Simulation summary

## Np (space group P4/nmm), +3% biaxial strain parallel to (001), zero out-of-plane strain
v2-sregTM results
remark: doubtful
average Fermi velocity: 1.828 10⁵ m/s

## Cu2 Rh3 (space group R-3m)
r2SCAN meta-GGA results
atomic volume: 13.0 Å³ per atom

## Cd2 Mn1 Ni1 Zn4 (space group P4/mmm)
DFT (PBEsol) results
atomic volume: 14.6 Å³ per atom

## I6 Mg1 Sr2 (space group C2/m)
rev-vdW-DF2 results
enthalpy of formation: -1.79 eV atom⁻¹